Calculated properties

Co substituting for Al at the RuAl(110)/N-terminated TiN(111) coincidence interface, most favorable segregation site, 1 solute per 1.64 nm², supercell with 13:21 surface cells, rotation angle 11.3°, in-plane strains in TiN of 1.7% and -1.2% by r2SCAN (remark: an idealized interface, with no sites tried inside the TiN) → solute-to-nearest-Ru distance for the Co solute 2.54 Å, solute-to-nearest-Al distance for the Co solute 2.90 Å, Co solute charge from Bader analysis 0.32 e, Hirshfeld magnetic moment on the Co solute atom 2.14 μ_B, V_Voronoi of the Co solute 13.0 Å³